First-principles data

DFT-HSE06 predicts that Sr2GaRuO6 in Fm-3m has a calculated E_g^dir of 2.41 eV. DFT-r2SCAN gives Ti6InGa in P-6m2 a Ti 3d orbital occupancy per atom of 2.9, a centroid of the occupied Ti 3d PDOS (E_F = 0) of -1.17 eV, an In 5s orbital occupancy per atom of 1.2, a centroid of the occupied In 5s PDOS (E_F = 0) of -6.41 eV, an In 5p orbital occupancy per atom of 2.7 and a centroid of the occupied In 5p PDOS (E_F = 0) of -2.49 eV. DFT-r2SCAN gives Pb₂VO₈Se₂Cl in P2₁, monoclinic an effective hole mass parallel to b of 2.6 m_e, a m_h at 2° to [100] of 3.7 m_e and a hole effective mass at 2 degrees from the direction perpendicular to the ab plane of 21 m_e. DFT-r2SCAN predicts that Cu₂NiY in R3m, rhombohedral has a free-carrier plasma energy without interband screening of 4.77 eV, a minimum principal-axis bare plasma energy ħω_p,min of 3.42 eV, a lowest-energy plasmon of 12.34 eV, a plasmonic figure of merit −ε′/ε″ at 633 nm of 0.49, a fraction of incident sunlight absorbed by an opaque specimen of 35 % and a luminous transmittance T_lum for a 10 nm thin film of 29 %. r²SCAN+rVV10 gives ErSm₂Rb₃S₆ in C2/m, monoclinic (remark: 4f levels left out) an energy above the convex hull of 3 meV atom⁻¹ and a density of 4.60 g/cc. DFT-r2SCAN gives Pt₃CaP in P4/nmm, tetragonal a C11 of 240 GPa, a C12 of 79.5 GPa, a C13 of 122 GPa, a C33 of 269 GPa, a C44 of 56.5 GPa and a C66 of 56.4 GPa. DFT-r2SCAN predicts that Nb₆BiS₈ in P3̄, trigonal has a Bi 6s projected DOS at the Fermi level (states/eV per Bi atom) of 0.007, a Bi 6p projected DOS at the Fermi level (states/eV per Bi atom) of 1.52, a Nb 4d projected DOS at the Fermi level (states/eV per Nb atom) of 0.40 and a S 3p projected DOS at the Fermi level (states/eV per S atom) of 0.073. r²SCAN+SOC predicts that KTl2VO4 in Pmn21 has a spin splitting ΔE_VB of 0.00 meV and a conduction-band spin splitting Δ_c of 0.00 meV. DFT-r2SCAN gives Ca2Ir3PdSi4 in P-4m2 a density of states at the Fermi level with spin-orbit coupling of 0.54 per eV per atom. DFT-r2SCAN gives PtFe₂O in C2, monoclinic a first-neighbor distance r(Fe–O) of 1.93 Å and a first-neighbor distance r(Fe–Pt) of 2.50 Å. r²SCAN+rVV10 gives AcHICl in R3m a ΔE(VB1–VB2) of 0.00 eV. r²SCAN+rVV10 shifted to the HSE06 gap gives C13H9NO2 in P21 a refractive index for 589 nm light polarised parallel to the b-axis of 1.68, an index of refraction at 13° to the a-axis for a wavelength of 589 nm of 1.95 and a n(589 nm) at 12° from c of 2.42.